Si on Hf's site in a stack of monoclinic HfO2(010) between TiN(001) electrodes with 3.7 more O per nm², 3.6 Å from the electrode's outer plane at interface 1, in the monoclinic HfO2, at a site bonded to 6 O, 9.4×10¹³ per cm² by DFT-r2SCAN (remark: one site in one model; includes a wider rearrangement of the stack; not checked against measurements) → E_form at the electrode EF (vs. Si and hcp Hf) 2.81 eV